According to optB88-vdW, Al₃B₅N₈ (space group Cm) (+1% uniaxial deformation along [100]) has an electron effective mass m* of 0.42 m₀.

According to GFN1-xTB (tight binding), ordered Ge₀.₅Si₂.₅N₄ (space group Pm) (-3% biaxial strain in (001), no Poisson relaxation) has an electron effective mass m* of 0.78 m₀.

According to AM05, LaYO3 (space group P-3m1) has an electron effective mass m* of 1.04 m₀.

According to PBEsol, Al₂NbSbO₈ (space group Cm) has an electron effective mass m* of 0.60 m₀.

At the PBE level, cubic AlP (biaxial ε_∥ = -1.6%, (111) plane) shows an electron effective mass m* of 0.33 m₀.

At the r2SCAN level, KSbS₂ (space group C2/c) (+3.38% [001]/[010] shear strain) shows an electron effective mass m* of 0.50 m₀.

According to PBEsol, Sr2HfZrO6 (space group Pmna) has an electron effective mass m* of 0.62 m₀.

At the PBEsol level, ordered ZnS₀.₈Se₀.₂ (space group I4̄m2) (+2.4% biaxial strain in (001), no Poisson relaxation) shows an electron effective mass m* of 0.14 m₀.

According to rev-vdW-DF2, ScPtSb (space group F4̄3m) (cell parameters taken from ScNiSb) has an electron effective mass m* of 1.12 m₀.

At the r2SCAN level, La₄Y₂O₉ (space group C2/m) (-2.25% biaxial strain in (001), no Poisson relaxation) shows an electron effective mass m* of 1.30 m₀.

At the optB88-vdW level, ordered Ge₀.₀₆₂₅Si₀.₉₃₇₅ (space group Amm2) (biaxial ε_∥ = +0.5%, (010) plane) (remark: doubtful) shows an electron effective mass m* of 0.27 m₀.

At the PBEsol level, InGa₃Al₂P₂As₄ (space group P1) (+1% uniaxial deformation along [100]) shows an electron effective mass m* of 0.07 m₀.

At the PBE level, Pb₂SbNbO₆ (space group Amm2) shows an electron effective mass m* of 0.61 m₀.

At the PBEsol+U level, NaLaZr₂O₆ (space group Cmmm) shows an electron effective mass m* of 0.67 m₀.

According to PBE, Si₃GeN₄SeO (space group P1) (remark: doubtful) has an electron effective mass m* of 0.73 m₀.

At the PBEsol level, YGa₄N₅ (space group R3̄m) shows an electron effective mass m* of 0.23 m₀.